Calculations on wurtzite GaN with In on 16.7% of the cation sites ((0001) film at 0% biaxial strain, one quasi-random Ga40In8N48 cell) with r2SCAN+rVV10 yield an ECN(Ga) of 4.0, a mean interatomic distance from Ga to its bonded neighbors of 1.953 Å, an ECN(In) of 4.0, a mean interatomic distance from In to its bonded neighbors of 2.120 Å, an ECN(N) of 3.9 and a mean interatomic distance from N to its bonded neighbors of 1.970 Å.
Calculations on the gas-phase dissociation InMe2(OMe) → InMe(OMe) + CH3 with PBE0-D3(BJ)//ωB97X-D3(BJ) (remark: not checked against measurements) yield a bond dissociation energy at 0 K of 2.52 eV.
With rev-vdW-DF2, we obtain for monoclinic zirconia in P2₁/c a top of the phonon spectrum, neglecting LO/TO splitting of 776 cm-1, a ZPE of 0.068 eV per atom and a molar vibrational entropy at 298 K (per mole of formula units) of 53.5 J/(mol K).
Calculations on the reaction Ti(CH3CH(CH3)O)(CH3C(CH3)O)* → Ti(CH3CH(CH3)O)* + CH3C(CH3)O* on Al-terminated Al3Ti(110) with optB88-vdW//rev-vdW-DF2 (remark: the same calculation in rev-vdW-DF2 missed its lab check; the program warned about an electronic state; the saddle has no imaginary mode on a rigid slab) yield an energy barrier for the surface reaction from the adsorbed initial state of 1.34 eV.
With r2SCAN + T-matrix and Boltzmann transport, we obtain for a tin-for-gallium substitution in gallium arsenide (+1 charge state, 1 × 10²⁰ defects per cm³, excluding phonon scattering by free carriers) (remark: this method missed its lab check on dopants that give free carriers; the defect's scattering is probably a little low) a mean defect-induced phonon scattering rate at 0.5 THz of 0.0070 ns⁻¹, a mean defect-induced phonon scattering rate at 1 THz of 0.16 ns⁻¹, a mean defect-induced phonon scattering rate at 1.5 THz of 1.8 ns⁻¹, a mean defect-induced phonon scattering rate at 2 THz of 21 ns⁻¹, a mean defect-induced phonon scattering rate at 3 THz of 13 ns⁻¹ and a mean defect-induced phonon scattering rate at 4 THz of 3.0 ns⁻¹.
Calculations on N_O in amorphous In-Zn oxide (In:Zn = 1:5) (charge 0, with N bonded to Zn at 1.93 Å, Zn at 1.94 Å, Zn at 1.94 Å, Zn at 1.97 Å) with r2SCAN meta-GGA (remark: a learned potential made the glass) yield a Bader charge of that N of -1.30 e.
With ωB97M-V/SMD//B3LYP-D4, we obtain for the Si-N bond-breaking reaction in wet etching of silicon nitride by aqueous F⁻ (cluster model Si(OH)₃-NH₂) (4 additional explicit H₂O, etchant at 1 mol L⁻¹, associative reaction path) (remark: this method missed its lab check) a relative free energy ΔG of the adduct INT3 at 25 °C with the separated reactants as reference of 4.5 kJ mol⁻¹, a ΔG‡ of TS4 (Si–N bond scission) measured from the separated reactants at 25 °C of 10.6 kJ mol⁻¹ and a ΔGPC relative to isolated reactants (T = 25 °C) of -28.6 kJ mol⁻¹.
Calculations on adsorbed CHCHC on Rh(111) with preadsorbed N at 4.0 atoms/nm² (supercell area of 1.01 nm²) with optB88-vdW//rev-vdW-DF2 (remark: the same calculation in rev-vdW-DF2 missed its lab check on clean surfaces) yield a reaction energy of formation from gaseous CH₄ and gaseous H₂ of 3.59 eV and an adsorption energy penalty vs. the clean surface (positive = weaker binding) of 0.37 eV.
With rev-vdW-DF2, we obtain for the reaction SiH3SiHSiH3* → SiH3SiH* + SiH3* on Si-terminated TaSi2(10-12) (remark: this method missed its lab check; an adsorbate has partly split; the saddle has no imaginary mode on a rigid slab; the saddle is mainly another motion than the bond's breaking; further bonds break past the saddle) an energy barrier for the surface reaction from the adsorbed initial state of 0.31 eV.
With ωB97M-V/SMD//B3LYP-D4, we obtain for the rupture of the boron–oxygen bond of B(OH)₂–OSi(OH)₃, a molecular model of borosilicate glass, through H₃O⁺-mediated acid hydrolysis in water (1 further explicit water, etchant at 1 mol/L, associative path) (remark: this method missed its lab check; with so few waters the separated reactants lie too high, so the etchant seems too reactive) a largest free energy barrier at 25 °C measured from the reactants or any preceding minimum of 73.6 kJ mol⁻¹, a log₁₀(k_TST/s⁻¹) per bond (25 °C, [etchant] = 1 M) of -0.1 and a decimal logarithm of the second-order Eyring rate coefficient per bond in dm³ mol⁻¹ s⁻¹ at 25 °C and infinite dilution of -0.1.
With r2SCAN meta-GGA, we obtain for hydrogen interstitial (H_i) in amorphous In-Zn oxide with In:Zn = 1:1 (q = 0, d(H–Zn) = 1.74 Å, 1.76 Å, d_min(H···O) = 2.30 Å) (remark: a learned potential made the glass) a H Bader charge of -0.22 e.
Calculations on CH₃(ads) on IrSi(011) (b < a < c setting) with outermost Si layer with rev-vdW-DF2 yield a nearest-neighbour C_ads–Si_surf distance of 1.89 Å and a r(C–H) within the adsorbate of 1.10 Å.